DFT results

We ran r2SCAN+rVV10 on a CuInP2S6-type monolayer of CuAlP2Se6 (in a form with the mobile ion in the middle plane, moved towards the phosphorus, on the polar form's lattice) (remark: not checked against measurements) and found that its energy relative to the polar form is 55.9 meV per 10-atom cell. We ran r2SCAN+rVV10 on a CuInP2S6-type monolayer of CuAlP2S6 (in a form that is antipolar, with alternate rows of cells reversed, on the polar form's lattice) (remark: not checked against measurements) and found that its energy relative to the polar form is -84.1 meV per 10-atom cell.